Simulation summary

K₃Ta₃Si₂O₁₃ (P-62m, No. 189), (0001) face by r2SCAN -> ionization potential 6.07 eV
Li2CaRh2Ga2 (R-3m), (10-17) surface by r2SCAN+rVV10 -> E_vac − EF 3.00 eV
PrIrTe (F-43m) by r2SCAN+rVV10 (remark: 4f moments left out) -> net magnetic moment μ 0.00 Bohr magnetons per atom
PbSn₃O₈ (Cmmm, No. 65) by r2SCAN -> density 7.60 g/cm^3, signed distance to the hull of all other phases (positive above) 9 meV/atom, cohesive energy (E_coh) 4.54 eV/atom